Computed values

Task: estimate the r2SCAN+SOC result for the (110) facet of SnPtGe in F-43m, #216 (film thickness 6.6 Å) (remark: doubtful).
Answer: density of states within about 0.2 eV of the Fermi level 0.441 states/eV per atom

Q: What does HSE06 give for the (110) facet of MoIr in P4/mmm, #123 (film thickness 9.7 Å)?
A: The density of states within about 0.2 eV of the Fermi level is 0.661 states/eV per atom.

Task: estimate the OFR2 result for BaCu₂Si in Pmmn, #59.
Answer: density of states within about 0.2 eV of the Fermi level 0.374 states/eV per atom

Task: estimate the PBEsol result for Be₂Zr in P6/mmm, #191.
Answer: density of states within about 0.2 eV of the Fermi level 0.652 states/eV per atom and mean Fermi velocity 3.962 10⁵ m/s

Task: estimate the SOGGA result for Y₄Ag in I4/mmm, #139.
Answer: density of states within about 0.2 eV of the Fermi level 1.506 states/eV per atom

Task: estimate the r2SCAN result for a (11-20)-cut slab of TiSe (titanium monoselenide) (ca. 8 Å thick).
Answer: density of states within about 0.2 eV of the Fermi level 0.752 states/eV per atom

Q: What does PBEsol give for the (10-10) surface of WCo5 in P-62m (3.8 Å film)?
A: The density of states within about 0.2 eV of the Fermi level is 1.631 states/eV per atom, the spin polarisation near the Fermi level is -45.35 % and the largest spin moment on one atom is 1.379 μB.

Task: estimate the HISS+SOC result for the (110) facet of HfTa₃Si₂ in Fmm2, #42 (film thickness 8.8 Å).
Answer: density of states within about 0.2 eV of the Fermi level 0.431 states/eV per atom

Task: estimate the PBEsol result for the (010) facet of TaSi₂C₃ in Cmc2₁, #36 (film thickness 8.5 Å).
Answer: density of states within about 0.2 eV of the Fermi level 0.430 states/eV per atom

Task: estimate the PBEsol result for the (110) facet of Ir₈Cu in I4/mmm, #139 (film thickness 5.7 Å).
Answer: density of states within about 0.2 eV of the Fermi level 1.191 states/eV per atom

Q: What does MGGAC give for the (100) facet of SrRuRhSi₂ in I-4m2, #119 (film thickness 4.2 Å)?
A: The density of states within about 0.2 eV of the Fermi level is 0.641 states/eV per atom.

Task: estimate the PBEsol result for the (010) facet of monoclinic wolframite-type copper tungstate (film thickness 11.0 Å) (remark: not the ground state; doubtful: two programs disagree under PBEsol).
Answer: density of states within about 0.2 eV of the Fermi level 0.405 states/eV per atom and spin polarisation near the Fermi level -65.16 %